Task: estimate the HISS result for a vacancy of O next to a vacancy of O in InGaZnO4 (P2/m) (with its cations ordered, on the O site with 3 In + 1 Zn neighbours at a mean 2.12 Å and the O site with 3 In + 1 Zn neighbours at a mean 2.12 Å, net spin 1 μB at charge +1 and 0 μB at charge 0, in a metastable form at charge 0) (remark: one charge is never the lowest (negative U); this method missed its lab check).
Answer: (0/+) thermodynamic transition level above the valence band edge 3.74 eV and (0/+) thermodynamic transition level below the conduction band edge 0.31 eV